First-principles data

According to DFT (r2SCAN), the point defect Li_Pd (site 3 of 7) in Cu3Pd13 in Amm2 (1 of 26 replaced) has a density of electronic states g(E) within roughly 0.4 eV on either side of the Fermi level of 1.248 states/eV per atom.
According to BEEF-vdW, the point defect B_Cl⁰ (4-fold site) in Sc4BBrCl4 in C2/m (30-site supercell, all Δμ = 0 relative to the elemental phases) (remark: doubtful: it includes the strain energy of another functional's geometry) has an E_form of 5.05 eV.